Computed values

rigid-ion Morse (force field) run on MgO2Zn (R-3m), (0001) plane strained biaxially by +2%, remaining dimensions unchanged finished: energy difference ΔE with respect to the unstrained lattice = 9.465 meV atom⁻¹, average in-plane stress (σ_xx + σ_yy)/2 (tensile > 0) = 7.774 GPa
PET-OMat-S (machine-learned potential) run on Al8C4S3O (R3m), +1.5% biaxial strain in the (0001) plane finished: energy difference ΔE with respect to the unstrained lattice = 5.995 meV atom⁻¹, average in-plane stress (σ_xx + σ_yy)/2 (tensile > 0) = 4.127 GPa
PET-MAD-S 1.6 (machine-learned potential) run on hexagonal Si2W, (11-20)-plane biaxial strain: +1% finished: energy difference ΔE with respect to the unstrained lattice = 3.565 meV atom⁻¹, average in-plane stress (σ_xx + σ_yy)/2 (tensile > 0) = 4.400 GPa
MACE-MPA-0+D3(BJ) (machine-learned potential) run on Ge4S7Se (P3m1), (0001)-plane biaxial strain: +2% finished: energy difference ΔE with respect to the unstrained lattice = 9.076 meV atom⁻¹, average in-plane stress (σ_xx + σ_yy)/2 (tensile > 0) = 3.473 GPa
PET-MAD-S 1.6 (machine-learned potential) run on HfPdSi (Pnma), [001], [010] shear strain component = +1.5% finished: energy difference ΔE with respect to the unstrained lattice = 1.078 meV atom⁻¹, shearing stress (τ) = 1.429 GPa
MACE-MPA-0 (machine-learned potential) run on GeRu5Si2 (P2/m), (100)-plane biaxial strain: -2% finished: energy difference ΔE with respect to the unstrained lattice = 13.14 meV atom⁻¹, average in-plane stress (σ_xx + σ_yy)/2 (tensile > 0) = -7.963 GPa
MACE-MPA-0 (machine-learned potential) run on CsCl-type AuLi, (111)-plane biaxial strain: +1% finished: energy difference ΔE with respect to the unstrained lattice = 1.164 meV atom⁻¹, average in-plane stress (σ_xx + σ_yy)/2 (tensile > 0) = 1.188 GPa
MACE-MPA-0 (machine-learned potential) run on SiSn (Fm-3m), (001)-plane biaxial strain: -1.5% finished: energy difference ΔE with respect to the unstrained lattice = 5.297 meV atom⁻¹, average in-plane stress (σ_xx + σ_yy)/2 (tensile > 0) = -2.685 GPa
CHGNet 0.3.0 (machine-learned potential) run on MoW (Cmmm), (100)-plane biaxial strain: +1.6% finished: energy difference ΔE with respect to the unstrained lattice = 6.467 meV atom⁻¹, average in-plane stress (σ_xx + σ_yy)/2 (tensile > 0) = 3.536 GPa
r²SCAN+D4 run on Cd2MgSeTe2 (Cm), uniaxially strained by +3% along [010] finished: energy difference ΔE with respect to the unstrained lattice = 3.429 meV atom⁻¹, tension-positive uniaxial stress = 1.148 GPa
rigid-ion Morse (force field) run on Mg2O5Zn3 (Imm2), uniaxially strained by +2% along [100], zero transverse strain finished: energy difference ΔE with respect to the unstrained lattice = 2.994 meV atom⁻¹, tension-positive uniaxial stress = 3.992 GPa
r2SCAN run on InN2Sc (P4/mmm), uniaxially strained by -3% along [110] finished: energy difference ΔE with respect to the unstrained lattice = 10.49 meV atom⁻¹, tension-positive uniaxial stress = -9.476 GPa
PBE+D3(BJ) run on CsKO (F-43m), (111) plane strained biaxially by +1.6%, remaining dimensions unchanged finished: energy difference ΔE with respect to the unstrained lattice = 2.055 meV atom⁻¹, average in-plane stress (σ_xx + σ_yy)/2 (tensile > 0) = 0.782 GPa
PET-OMat-S (machine-learned potential) run on Co4NbTa (F-43m), uniaxially strained by +1% along [001] finished: energy difference ΔE with respect to the unstrained lattice = 0.946 meV atom⁻¹, tension-positive uniaxial stress = 2.408 GPa
CHGNet 0.3.0 (machine-learned potential) run on CoMnO6Sn2 (R3), (0001)-plane biaxial strain: +1.5% (remark: not the ground state) finished: energy difference ΔE with respect to the unstrained lattice = 2.986 meV atom⁻¹, average in-plane stress (σ_xx + σ_yy)/2 (tensile > 0) = 2.675 GPa
PET-OMat-S (machine-learned potential) run on In2S3 (R-3c), (11-20) plane strained biaxially by +3%, remaining dimensions unchanged finished: energy difference ΔE with respect to the unstrained lattice = 17.78 meV atom⁻¹, average in-plane stress (σ_xx + σ_yy)/2 (tensile > 0) = 3.853 GPa
PET-OMat-S (machine-learned potential) run on Co3NiSi8 (R-3m), (10-10)-plane biaxial strain: +1% finished: energy difference ΔE with respect to the unstrained lattice = 1.968 meV atom⁻¹, average in-plane stress (σ_xx + σ_yy)/2 (tensile > 0) = 2.347 GPa
PBE run on HfO8Zr3 (Amm2), uniaxially strained by -4.5% along [001] finished: energy difference ΔE with respect to the unstrained lattice = 21.85 meV atom⁻¹, tension-positive uniaxial stress = -14.21 GPa
MACE-MPA-0 (machine-learned potential) run on PX-phase O3PbTi, uniaxially strained by +2% along [110] finished: energy difference ΔE with respect to the unstrained lattice = 1.279 meV atom⁻¹, tension-positive uniaxial stress = 1.249 GPa
r2SCAN run on cubic AlLaO3, uniaxially strained by +1.6% along [111] finished: energy difference ΔE with respect to the unstrained lattice = 3.240 meV atom⁻¹, tension-positive uniaxial stress = 6.205 GPa
SevenNet-l3i5 (machine-learned potential) run on WP (P-6m2), +2% uniaxial strain along [11-20], other dimensions held finished: energy difference ΔE with respect to the unstrained lattice = 4.439 meV atom⁻¹, tension-positive uniaxial stress = 4.856 GPa
PET-MAD-S 1.6 (machine-learned potential) run on B2 InPd, (001)-plane biaxial strain: +2% finished: energy difference ΔE with respect to the unstrained lattice = 1.908 meV atom⁻¹, average in-plane stress (σ_xx + σ_yy)/2 (tensile > 0) = 1.010 GPa
PBE run on N2NbTa (C2/m), uniaxially strained by -2.4% along [100] (remark: doubtful) finished: energy difference ΔE with respect to the unstrained lattice = 5.776 meV atom⁻¹
MACE-MPA-0 (machine-learned potential) run on Ba3In2O6 (I4/mmm), uniaxially strained by -2.4% along [001] finished: energy difference ΔE with respect to the unstrained lattice = 3.841 meV atom⁻¹, tension-positive uniaxial stress = -2.855 GPa
SevenNet-l3i5 (machine-learned potential) run on AgAu2Sn (P-6m2), (0001)-plane biaxial strain: +0.8% finished: energy difference ΔE with respect to the unstrained lattice = 0.779 meV atom⁻¹, average in-plane stress (σ_xx + σ_yy)/2 (tensile > 0) = 0.694 GPa
GFN1-xTB (tight binding) run on As6Ga7Sb (I-4m2), (001) plane strained biaxially by +1.6%, remaining dimensions unchanged finished: energy difference ΔE with respect to the unstrained lattice = 4.743 meV atom⁻¹, average in-plane stress (σ_xx + σ_yy)/2 (tensile > 0) = 1.837 GPa
vdW-DF run on HfZrTi2O8 (C222), +2% biaxial strain in the (100) plane finished: energy difference ΔE with respect to the unstrained lattice = 6.068 meV atom⁻¹, average in-plane stress (σ_xx + σ_yy)/2 (tensile > 0) = 3.554 GPa
rev-vdW-DF2 run on β-SeSn (Cmcm), (010) plane strained biaxially by +2%, remaining dimensions unchanged finished: energy difference ΔE with respect to the unstrained lattice = 7.776 meV atom⁻¹, average in-plane stress (σ_xx + σ_yy)/2 (tensile > 0) = 2.235 GPa
PET-OMAD-S (machine-learned potential) run on Sn2Ge3Si3 (Pm), -2.4% biaxial strain in the (001) plane finished: energy difference ΔE with respect to the unstrained lattice = 11.33 meV atom⁻¹, average in-plane stress (σ_xx + σ_yy)/2 (tensile > 0) = -3.207 GPa
r²SCAN+D4 run on trigonal Te (P3_121), [1-100], [11-20] shear strain component = +2.25% finished: energy difference ΔE with respect to the unstrained lattice = 0.598 meV atom⁻¹, shearing stress (τ) = 0.247 GPa
PET-OMat-S (machine-learned potential) run on Ge4Si3Sn (Pmm2), (001) plane strained biaxially by +2%, remaining dimensions unchanged finished: energy difference ΔE with respect to the unstrained lattice = 8.219 meV atom⁻¹, average in-plane stress (σ_xx + σ_yy)/2 (tensile > 0) = 2.663 GPa
r2SCAN run on Al3BGa5N12Sc3 (P31m), (10-10)-plane biaxial strain: -1% finished: energy difference ΔE with respect to the unstrained lattice = 2.548 meV atom⁻¹, average in-plane stress (σ_xx + σ_yy)/2 (tensile > 0) = -3.603 GPa